DFT results

zirconium aluminum carbide Zr$_{5}$Al$_{3}$C (P6$_{3}$/mcm), (21$\bar{3}$2) facet by DFT (r2SCAN) → γ$_{surf}$ 1.9 J/m²
strontium lanthanum vanadium oxide SrLaVO$_{5}$ (P2$_{1}$/c) by DFT (r2SCAN) → modulus of rigidity 33 GPa, Young's modulus 86 GPa
ZnAl2SiAs4 (I-4) by r2SCAN+rVV10 → density 4.23 g/cc, energy relative to competing phases 17 meV/atom, cohesive energy E$_{c}$ 3.70 eV per atom
Y$_{2}$TaIr$_{2}$PtSb$_{3}$ (I$\bar{4}$m2) by DFT (r2SCAN) → magnetic moment 0.0 μ_B/atom
K2MgSb (P4/nmm) by DFT (r2SCAN) → difference in %R between polarizations (λ = 555 nm) 3 points
GeSb$_{2}$ (P$\bar{3}$m1) by G0W0@r2SCAN → G0W0 electron lifetime at 2 eV 16.3 fs, mean free path for inelastic scattering of 2 eV electrons at the G0W0 level 16.6 nm, mean free path for inelastic scattering of 5 eV electrons at the G0W0 level 2.8 nm, hot-hole lifetime at 2 eV (G0W0) 6.8 fs, hole IMFP at 2 eV (G0W0) 6.7 nm
Ni$_{3}$N (trinickel nitride) (P6$_{3}$22), (11$\bar{2}$1) facet, nonmagnetic calculation by DFT (r2SCAN) → work function φ 5.1 eV
rhombohedral InGaAl₃BiSb₄ (R3m), (11-23) surface by r2SCAN+rVV10 → γ$_{surf}$ 0.7 J/m²
tungsten gallium germanide W$_{2}$Ga$_{4}$Ge (P4/mbm) by r2SCAN+rVV10, from the optical spectrum → intraband plasma energy ħω_p 4.18 eV
FePd$_{3}$ intermetallic (I4/mmm) by DFT (PBEsol) → phonon-limited electrical resistivity at 300 K in the lowest-resistivity direction 5.09 μΩ-cm, average transport spin polarization P (phonon scattering only) 77 %, absolute value of the average spin polarisation of the phonon-limited current 77 %, phonon-limited current spin polarization P, maximized over direction 80 %
Y$_{2}$Pd$_{5}$Ga$_{3}$ intermetallic (Cmc2$_{1}$) by DFT (r2SCAN) → magnetic moment 0.0 μ_B/atom
BeB$_{10}$C$_{4}$ (C2) by MPB, on r2SCAN+rVV10 with the gap of HSE06 (remark: the shortest wavelength that was tried) → lower wavelength bound of a waveguide's anomalous-dispersion regime 649 nm
GaSi4As (P212121), (110) surface by DFT (r2SCAN) (remark: may be polar) → γ$_{surf}$ 1.2 J/m²
CuTa2O6 (P21/c) by r2SCAN+U → magnetic moment 0.0 μ_B/atom
sodium yttrium magnesium fluoride NaYMgF$_{6}$ (P3) by DFT (r2SCAN) → formation energy from the elements -3.9 eV per atom
Be$_{2}$GeO$_{4}$ (Pmn2$_{1}$) by DFT (r2SCAN) → density 3.92 g/cc, cohesive energy E$_{c}$ 5.64 eV per atom; vs experiment: Be2GeO4 (R-3): density 3.868 g/cm³
hafnium nitride Hf$_{5}$N$_{4}$ (I4/m) by DFT (r2SCAN) → density 13.64 g/cc, energy relative to competing phases 42 meV/atom, cohesive energy E$_{c}$ 7.43 eV per atom, DOS at E$_{F}$ 0.41 per eV per atom
Cr2Os7C (P-6m2) by DFT (r2SCAN) → bulk elastic modulus 345 GPa
NaBi$_{3}$ intermetallic (Pm$\bar{3}$m) by r2SCAN+rVV10 → volume 29 Å^3/atom
CsGe$_{2}$Br$_{5}$ (P1), window: 150 450 by hybrid DFT (HSE06) (remark: relaxed again to an a axis 8% longer than its try's) → HSE06 frequency of the most intense Raman mode in the 150–450 cm⁻¹ range 150 cm-1, maximum phonon frequency ω$_{max}$ at Γ (HSE06, no NAC) 231 cm-1
strontium protactinium phosphide Sr$_{2}$PaP$_{3}$ (C2/m) by a fit to the RPA's screening (on r2SCAN's bands) → inverse screening length 1.25 Å⁻¹
Ti$_{2}$Co$_{3}$Sn$_{2}$ intermetallic (R3m) by DFT (r2SCAN) → density 7.98 g/cc, energy relative to competing phases 23 meV/atom, cohesive energy E$_{c}$ 4.64 eV per atom, DOS at E$_{F}$ 0.67 per eV per atom
LiB$_{2}$C$_{2}$ (P$\bar{3}$m1) by anisotropic Eliashberg theory in r2SCAN → anisotropic Migdal–Eliashberg critical temperature T$_{c}$ calculated with r²SCAN 81.5 K
Na$_{4}$CaFe$_{3}$(PO$_{4}$)$_{4}$ (P2/m) by r2SCAN+U → computed band gap 3.2 eV